| crystal | space group | system | functional | remark | result |
|---|---|---|---|---|---|
| tetragonal CuAl$_2$ (copper dialuminide) | No. 140 | Mn–Mn solute pair (both atoms on Cu lattice sites), θ phase structure, 96-site supercell, 4.31 Å apart, on lattice sites 4.24 Å apart, sharing 2 host neighbours, antiparallel moments | r²SCAN | the functionals find different magnetic states | magnetic moment of Mn 2.82 μB |
| Si2H6 adsorbed on Ru/Si-terminated CsCl-type RuSi(110) precovered with 2.1 tmm per nm² | - | 0.97 nm² cell, tmm: trimethylenemethane | RPBE//rev-vdW-DF2 | the same calculation in rev-vdW-DF2 missed its lab check on clean surfaces; an adsorbate has partly split; it may split as it lands | adsorption energy (negative if bound) -1.29 eV; change in adsorption energy from the clean surface (positive if weaker) 0.48 eV |
| reaction AlH3(N(CH3)3)* → AlH2(N(CH3)3)* + H* on Al-terminated γ-TiAl(110) precovered with 8.8 Cl per nm² | - | 1.37 nm² cell | harmonic transition-state theory on RPBE//rev-vdW-DF2 | the surface itself rearranges; the layer rearranges into a lower form than its reference; an adsorbed state may be short-lived; it may split as it lands; the layer has a lower arrangement that the search missed; counts from the reactant's rearranged layer; the search may have missed a lower arrangement of the layer; may include a further rebuilding of the surface; the layer is metastable; no saddle, as the path falls straight to the products; may be too fast, as any rise to the separated fragments isn't counted | log10 of the forward rate constant in s⁻¹ (200 °C) 5.9; log10 of the forward rate constant in s⁻¹ (300 °C) 7.0; log10 of the forward rate constant in s⁻¹ (400 °C) 7.7 |
| gas-phase dissociation SbCl3(NHMe2) → SbCl2(NHMe2) + Cl | - | - | ωB97M-V//ωB97X-D3(BJ) | not checked against measurements | bond dissociation energy at 0 K 3.52 eV |
| amorphous In-Ga-Zn oxide (In:Ga:Zn = 1:3:6) | - | O atom (of a hydroxyl; neighbours Zn at 2.02 Å (which has 4 O), Zn at 2.08 Å (4 O), In at 2.46 Å (5 O); H at 0.989 Å; 0.99 Å from the defect) at interstitial H (charge +1; as a hydroxyl; nearest metals Zn at 2.2 Å, Zn at 2.4 Å, Ga at 2.4 Å, In at 2.7 Å and Zn at 2.8 Å) | r²SCAN | such values missed their lab check; a learned potential made the glass | quadrupole coupling C_Q of ¹⁷O -3.83 MHz; field-gradient asymmetry η 0.58 |
| amorphous In-Ga-Zn-O (In:Ga:Zn = 2:1:3) | - | In atom (bonded to 5 O at 2.09 to 2.22 Å), defect-free, quenched sample 6 | LAK on r2SCAN geometries | such values missed their lab check, which had only other elements; a learned potential made the glass; the sign means little, as η is near 1 | quadrupole coupling C_Q of ¹¹⁵In 221 MHz |
| reaction chd* → cyclo[CH2CHCHCHCHCH]* + H* on Rh(111) precovered with 11.9 H per nm² | - | 1.01 nm² cell, chd: 1,3-cyclohexadiene | harmonic transition-state theory on r2SCAN+rVV10//rev-vdW-DF2 | the same calculation in rev-vdW-DF2 missed its lab check on clean surfaces' barriers; any barrier to entering the layer is left out; the slab's lower magnetic state isn't used; may be too fast, as any rise to the separated fragments isn't counted | log10 of the reaction probability per collision from the gas (300 °C, if the layer doesn't block it) 0.0 |
| bare Ta(110) | - | Cl atom (in Cl4Ta; bonded to Ta, and to Ta of the surface; one of 2 alike) of the adsorbed product of the step TaCl5 → TaCl4* + Cl*, coverage 0.81 per nm² | r2SCAN on r2SCAN+rVV10 geometries | the product may have lower forms | Bader charge of Cl (ground state) -0.67 e; Bader charge of Cl (with the core hole, counting its charge) -0.10 e; adsorbate's gain of Bader electrons with the core hole (which overstates the charge transfer) 0.69 |